When Al2MoO6 (space group No. 136) is calculated with the study of doping limits (r2SCAN, against HSE06's band edges), the EC − EF at the n-type doping limit is -0.64 eV and the p-type doping limit above the VBM is 1.36 eV.
We ran HSE06 hybrid DFT on SrAg2SiSe4 (space group No. 121) and found that its calculated Eg^dir is 1.77 eV, its calculated Eg^SOC is 0.94 eV, its mass density is 5.30 g/cm³ and its energy relative to competing phases is -5 meV atom⁻¹.
We ran r2SCAN meta-GGA on ZrNi2Si2 (space group No. 129) (spin polarization neglected) and found that its enthalpy of formation is -0.83 eV per atom.
When ZrSiS (space group No. 129) is calculated with DFT (PBEsol), the magnetic moment is 0.00 μB/atom.
When the (10-12) facet of La5CuBi3 (space group No. 193) is calculated with DFT (PBEsol), the electron work function is 3.16 eV.
When the (100) facet of BaTm2Te4 (space group No. 62) is calculated with r2SCAN+rVV10, the E_surf is 0.56 J m-2.
We ran HSE06 hybrid DFT on Ca2TiO4 (space group P4122) and found that its magnetic moment is 0.00 μB/atom.
We ran r2SCAN meta-GGA on Ag24RuP23S24 (space group No. 8) and found that its mass density is 4.63 g/cm³, its energy relative to competing phases is 86 meV atom⁻¹ and its E_coh is 3.25 eV per atom.
When Ni5SbTe2 (space group No. 139) is calculated with DFT (PBEsol), the enthalpy of formation is -0.22 eV per atom.
We ran DD-r2SCANH with spin-orbit coupling on CaMg8Zn3Te12 (space group No. 1) and found that its calculated E_gap is 3.32 eV.
We ran HSE06 hybrid DFT on MgAl2GeN4 (space group No. 121) and found that its calculated E_gap is 4.74 eV.
We ran r2SCAN meta-GGA on NdNiSn (space group No. 62) and found that its bulk modulus is 85 GPa.
We ran r2SCAN meta-GGA on Fe2Co2Ge (space group No. 166) (elements: metals) and found that its minimum site-exchange energy of two unlike atoms is -0.03 eV.
When Mn5Si3-type Y5Si3 is calculated with r2SCAN meta-GGA, the modulus of rigidity is 57 GPa and the Young's modulus is 136 GPa.
We ran the study of adsorption in HSE06+D4 (starting from r2SCAN's structures) on the (201) facet of Cr3B2 (space group No. 127) and found that its E_ads(O) from HSE06+D4 is -1.80 eV, its E_ads(N) from HSE06+D4 is -1.60 eV and its ΔE_N* − ΔE_O* at the HSE06-D4 level is 0.20 eV.
We ran r2SCANh on CdInAsS (space group No. 160) and found that its calculated Eg^dir is 1.00 eV, its calculated Eg^SOC is 0.88 eV, its mass density is 5.17 g/cm³ and its energy relative to competing phases is 20 meV atom⁻¹.
We ran r2SCAN+rVV10 on the (100) surface of U(C2O4)2·2H2O (space group C2/c) and found that its ionization potential is 5.34 eV.
When Bi4As2S3 (space group R-3m) is calculated with HSE06 with spin-orbit coupling, the SOC-induced band gap narrowing (HSE06) is 0.00 eV.
We ran r2SCAN meta-GGA on Nb4SiB (space group No. 124) and found that its elongation of the equilibrium crystal habit is 1, its flatness of the crystal's equilibrium form is 1.06, its surface area fraction of the dominant form on the equilibrium crystal shape is 28 %, its mean surface energy of the equilibrium morphology is 2.819 J m-2, its 5 nm particle formation energy is -0.284 eV per atom and its particle sphericity from the Wulff construction is 0.98.
We ran r2SCAN+rVV10, against HSE06's band edges on the Cu interstitial (Cu_i) in MgCd2Te3 (space group No. 9) and found that its donor ionization energy ΔED from the conduction band edge is 0.05 eV, its acceptor ionisation energy (EA − EV) is 2.10 eV and its deepest defect energy level (above the VBM or below the CBM, whichever is closer) is 0.05 eV.
We ran r2SCAN meta-GGA on the (107) facet of ThSi2-type YSi2 (space group No. 141) and found that its E_surf is 0.60 J m-2.
When the (100) facet of orthorhombic SmVO3 is calculated with r2SCAN+U (remark: with the NH3 split), the adsorption energy for NH3 bound to a cationic metal or metalloid centre is -1.50 eV.
When Bi4TeS5 (space group P21/m) is calculated with r2SCAN+rVV10, the magnetic moment is 0.00 μB/atom.
When CuGaTeSe (space group No. 24) is calculated with DD-r2SCANH with spin-orbit coupling, the bandgap difference (lowest direct − fundamental, DD-r2SCANH) is 0.00 eV.